According to HSE06 on r2SCAN geometries, a Zn atom (bonded to 3 O; 3.93 Å from the defect) at interstitial H (charge +1; as a hydroxyl; nearest metals Zn at 2.4 Å, Ga at 2.5 Å, In at 2.6 Å, In at 2.7 Å and In at 2.7 Å) in amorphous 2:1:1 indium-gallium-zinc oxide (remark: such values missed their lab check; a learned potential made the glass) has a quadrupole coupling C_Q of ⁶⁷Zn of 55.0 MHz.
At the r2SCAN-D4/SMD//B3LYP-D4 level, the wet chemical oxidation of the Si-Si bond of Si(SiH3)F2-SiH3 (Si cluster model) with aqueous Cl2 (extra explicit H2O: 3, etchant: 1 M, path: alternative to the lowest found, mechanism: one-step oxidation) (remark: this method missed its lab check) shows a Gibbs energy barrier at 25 °C (largest rise from the reactants or any minimum reached first) of 48.5 kJ/mol.
At the r2SCAN+rVV10 level, GaI3/hydroxylated α-Al2O3(0001), bridging OH density 15.3 nm⁻² (adsorbed without dissociation, 0.73/nm²) shows a net Bader charge on the adsorbate of -0.03 e and a vacuum level shift on adsorption of 1.12 eV.
At the r2SCAN+rVV10 level, the reaction O-[C3H9Si]* + MoO2Cl2 → O-MoO2Cl* + [C3H9Si]Cl at a full inhibitor layer of hexamethyldisilazane (bound by SiMe3(NHSiMe3) + H* → SiC3H9* + SiC3H11N; 2.8 per nm²), less one molecule per cell, on amorphous SiO2 with 4.1 OH per 100 Å² of surface (slab cell with a surface area of 1.45 nm²) (remark: one patch of a glass that a learned potential made; the slab has a lower form) shows a Bader charge of the reacting O atom at the transition state of -1.52 e, a Bader charge of the reacting Si atom at the transition state of 2.87 e, a Bader charge of the reacting Mo atom at the transition state of 2.60 e and a Bader charge of the reacting Cl atom at the transition state of -0.63 e.
According to r2SCAN+rVV10 on rev-vdW-DF2 geometries, an ordered monolayer of the phosphonic acid C2H7O3P (R-PO(OH)2 → RPO3H* + H*, R = ethyl, H* on a surface anion) on bare monoclinic ZrO2(-111) (4.51 molecules per nm², 2 per cell) (remark: this kind of calculation missed its lab check; such changes were mostly too negative; a proton has passed between the heads, so the equation gives their average form) has a change in work function on coating (the step in the vacuum level, with no band bending) of -1.08 eV.
According to r2SCAN, an O atom (bonded to 2 Ga and 1 Zn; 3.78 Å from the defect) at interstitial H (charge -1; as a hydroxyl; nearest metals Ga at 2.5 Å, In at 2.6 Å, In at 2.9 Å, Ga at 2.9 Å and In at 3.0 Å) in reduced-density amorphous InGaZnO4 (ρ = 5.24 g cm⁻³) (remark: not checked against measurements; a learned potential made the glass; metals trap two of the electrons, and in HSE06 such forms are almost never as stable as charge +1; includes a lasting rearrangement of the glass; without the cell's charged background, about 0.2 eV higher per unit of positive charge; with the core hole its sign may differ) has an initial-state O 1s binding-energy shift (relative to its element's mean in the defect-free film) of 0.08 eV and an initial-state O 1s binding-energy shift (relative to the same atom without the defect) of 0.15 eV.
According to r2SCAN+rVV10, the reaction O-[C4H12NSi]* + HfCl4 → O-HfCl3* + [C4H12NSi]Cl at a full inhibitor layer of bis(dimethylamino)dimethylsilane (bound by SiMe2(NMe2)2 + H* → SiC4H12N* + C2H7N; 1.7 per nm²), less one molecule per cell, on amorphous HfO2 with 6.7 OH per 100 Å² of surface (slab cell with a surface area of 1.19 nm²) (remark: not checked against measurements; one patch of a glass that a learned potential made; other bonds change too) has a reaction energy (from the separated reactants to the adsorbed products) of -0.76 eV and a reaction energy (from the separated reactants to the separated products) of -0.16 eV.
At the r2SCAN+rVV10 level, the reaction La-O + HF → La-F + H-O of one molecule with one La-O bond in a-La2Si2O7 (one representative bond of length 2.51 Å between the attacked La (bound to 7 O) and the departing O (bound to 1 Si and 2 La, at 97° and 136° to the bond)) (remark: a learned potential made the glass; other bonds change too; the molecule falls apart with no barrier) shows a zero-point correction to the reaction energy (from the free gas and the empty glass) of 0.11 eV.
According to LAK, intermetallic CaZn2 (No. 194) (at the r2SCAN equilibrium geometry) has a ballistic conductance per area (across the (0001) plane) of 0.463 ×10¹⁵ S/m², a ballistic conductance per area (across the (10-10) plane) of 0.455 ×10¹⁵ S/m², a ballistic conductance per area (across the (11-20) plane) of 0.481 ×10¹⁵ S/m² and a ballistic conductance per area (across the (10-11) plane) of 0.495 ×10¹⁵ S/m².
According to r2SCAN, slip by 1/6[11-2] on (111) in Au (Fm-3m) (beside an intrinsic fault, as in twinning) has a slip vector length of 1.684 Å.
According to r2SCAN + Boltzmann transport with a constant relaxation time, TiP2 (Pnma) (r2SCAN structure, axes b < a < c) (remark: this method missed its lab check on Hall coefficients for a constant mean free path; so anisotropic that a polycrystal's value can lie far from the mean) has an ordinary weak-field Hall coefficient at 295 K (negative if electron-like) (field along a) of 7.39 ×10⁻¹⁰ m³/C, an ordinary weak-field Hall coefficient at 295 K (negative if electron-like) (field along b) of -20.5 ×10⁻¹⁰ m³/C, an ordinary weak-field Hall coefficient at 295 K (negative if electron-like) (field along c) of -7.38 ×10⁻¹⁰ m³/C and an ordinary weak-field Hall coefficient at 295 K (negative if electron-like) (averaged over directions) of -6.82 ×10⁻¹⁰ m³/C.
According to r2SCAN+rVV10, one Ir atom on free-standing monolayer 1H-MoSe2 with two neighbouring empty Se columns (at the transition state for passing through) has a deformation energy of the sheet of 0.67 eV.
At the PBEsol level, polar orthorhombic (Pca21) HfO2 with Gd on 3.12% of the cation sites, Sc on 3.12% of the cation sites and compensating vacancies on 1.56% of the O sites (stress-free, one quasi-random Hf30GdScO63 cell, uniform polarization reversal with the polar and spacer layers swapping roles) (remark: the same calculation in r2SCAN+rVV10 missed its lab check; another path to the same state is lower; real films switch at far lower fields) shows an intrinsic coercive field from the path's steepest slope (forward) of 17.1 MV/cm and an intrinsic coercive field from the path's steepest slope (backward) of 13.7 MV/cm.
At the RPBE//rev-vdW-DF2 level, a CO adsorbate on γ-phase TiAl(110) with Al termination (remark: the same calculation in rev-vdW-DF2 missed its lab check on binding energies) shows a harmonic free energy of adsorption at 10 Pa (200 °C) of 0.31 eV, a harmonic free energy of adsorption at 10 Pa (300 °C) of 0.55 eV and a harmonic free energy of adsorption at 10 Pa (400 °C) of 0.80 eV.
According to r2SCAN+rVV10//rev-vdW-DF2, the reaction chain-C6* → 2 CCC* on Mo(321) (chain-C6: a chain of bare carbon atoms) (remark: the same calculation in rev-vdW-DF2 missed its lab check) has an activation barrier from the adsorbed reactant of 0.98 eV.
At the PBEsol level, Sn-substituted perovskite SrTiO3 (7 Sn on Ti sites per 8 formula units) (monodomain at 0 K and constant strain, one unstressed quasi-random configuration, SG P-1, pseudocubic lattice parameters a ≤ b ≤ c) (remark: not checked against measurements; omits the quantum motion that keeps real SrTiO3 non-polar) shows a permittivity between fields of ±1 MV/cm (along a) of 22.9, a polarization induced by 1 MV/cm (along a) of 1.94 μC/cm² and an energy density stored at 1 MV/cm (along a) of 0.97 J/cm³.